Formula  Space group  Method  Result
Ti8VGa2  Immm  DFT-r2SCAN  titanium 3d density of states at the Fermi energy per eV per titanium atom 1.09; vanadium 3d density of states at the Fermi energy per eV per vanadium atom 0.40; gallium 4s density of states at the Fermi energy per eV per gallium atom 0.020; gallium 4p density of states at the Fermi energy per eV per gallium atom 0.17
TiAl14  P42/mnm  DFT-r2SCAN  titanium 3d density of states at the Fermi energy per eV per titanium atom 0.90; aluminum 3p density of states at the Fermi energy per eV per aluminum atom 0.25
Y$_{2}$GaSi  P2$_{1}$/m, monoclinic  DFT-r2SCAN  yttrium 4d density of states at the Fermi energy per eV per yttrium atom 0.55; gallium 4s density of states at the Fermi energy per eV per gallium atom 0.008; gallium 4p density of states at the Fermi energy per eV per gallium atom 0.17; silicon 3p density of states at the Fermi energy per eV per silicon atom 0.12
CaMn$_{6}$As$_{4}$  P-6m2, hexagonal  DFT-r2SCAN  calcium 3d density of states at the Fermi energy per eV per calcium atom 0.044; manganese 3d density of states at the Fermi energy per eV per manganese atom 0.11; arsenic 4s density of states at the Fermi energy per eV per arsenic atom 0.001; arsenic 4p density of states at the Fermi energy per eV per arsenic atom 0.025
Na$_{2}$LiAu$_{3}$  P6$_{3}$/mmc, hexagonal  DFT-r2SCAN  gold 5d density of states at the Fermi energy per eV per gold atom 0.057
La$_{3}$Cu$_{2}$Al$_{4}$  C2/m, monoclinic  DFT-r2SCAN  lanthanum 5d density of states at the Fermi energy per eV per lanthanum atom 0.85; lanthanum 4f density of states at the Fermi energy per eV per lanthanum atom 0.095; copper 3d density of states at the Fermi energy per eV per copper atom 0.11; aluminum 3p density of states at the Fermi energy per eV per aluminum atom 0.53
LaNiP  I4$_{1}$md, tetragonal  DFT-r2SCAN  lanthanum 5d density of states at the Fermi energy per eV per lanthanum atom 0.63; lanthanum 4f density of states at the Fermi energy per eV per lanthanum atom 0.064; nickel 3d density of states at the Fermi energy per eV per nickel atom 0.33; phosphorus 3p density of states at the Fermi energy per eV per phosphorus atom 0.20
RuGe  Pnma, orthorhombic  DFT-r2SCAN  ruthenium 4d density of states at the Fermi energy per eV per ruthenium atom 1.24; germanium 4s density of states at the Fermi energy per eV per germanium atom 0.030; germanium 4p density of states at the Fermi energy per eV per germanium atom 0.20
Cu$_{2}$MnTi$_{3}$Se$_{8}$  R-3m, rhombohedral  DFT-r2SCAN  copper 3d density of states at the Fermi energy per eV per copper atom 0.10; manganese 3d density of states at the Fermi energy per eV per manganese atom 0.22; titanium 3d density of states at the Fermi energy per eV per titanium atom 0.74; selenium 4p density of states at the Fermi energy per eV per selenium atom 0.13
EuPdGe  P21/c  DFT-r2SCAN  europium 5d density of states at the Fermi energy per eV per europium atom 0.29; europium 4f density of states at the Fermi energy per eV per europium atom 0.57; palladium 4d density of states at the Fermi energy per eV per palladium atom 0.18; germanium 4s density of states at the Fermi energy per eV per germanium atom 0.028; germanium 4p density of states at the Fermi energy per eV per germanium atom 0.35
Sr$_{2}$Pt$_{4}$GaSn$_{3}$  P-4m2, tetragonal  DFT-r2SCAN  strontium 4d density of states at the Fermi energy per eV per strontium atom 0.49; platinum 5d density of states at the Fermi energy per eV per platinum atom 0.32; gallium 4s density of states at the Fermi energy per eV per gallium atom 0.045; gallium 4p density of states at the Fermi energy per eV per gallium atom 0.56; tin 5s density of states at the Fermi energy per eV per tin atom 0.054; tin 5p density of states at the Fermi energy per eV per tin atom 0.51
Y$_{2}$Fe$_{5}$Ni$_{3}$B$_{2}$  P6mm, hexagonal  DFT-r2SCAN  yttrium 4d density of states at the Fermi energy per eV per yttrium atom 0.32; iron 3d density of states at the Fermi energy per eV per iron atom 0.35; nickel 3d density of states at the Fermi energy per eV per nickel atom 0.34; boron 2p density of states at the Fermi energy per eV per boron atom 0.19
BaCr$_{3}$(BO$_{3}$)$_{4}$  R32, rhombohedral  r²SCAN+U  barium 5d density of states at the Fermi energy per eV per barium atom 0.067; chromium 3d density of states at the Fermi energy per eV per chromium atom 1.23; boron 2p density of states at the Fermi energy per eV per boron atom 0.018; oxygen 2p density of states at the Fermi energy per eV per oxygen atom 0.33
HfZr$_{4}$Co$_{5}$  P4/mmm, tetragonal  DFT-r2SCAN  hafnium 5d density of states at the Fermi energy per eV per hafnium atom 0.50; zirconium 4d density of states at the Fermi energy per eV per zirconium atom 0.68; cobalt 3d density of states at the Fermi energy per eV per cobalt atom 0.18
LaAu$_{2}$Al$_{3}$  C2/m, monoclinic  DFT-r2SCAN  lanthanum 5d density of states at the Fermi energy per eV per lanthanum atom 0.67; lanthanum 4f density of states at the Fermi energy per eV per lanthanum atom 0.071; gold 5d density of states at the Fermi energy per eV per gold atom 0.069; aluminum 3p density of states at the Fermi energy per eV per aluminum atom 0.25
MgHf$_{2}$Zr  P4/mmm, tetragonal  DFT-r2SCAN  hafnium 5d density of states at the Fermi energy per eV per hafnium atom 1.17; zirconium 4d density of states at the Fermi energy per eV per zirconium atom 0.59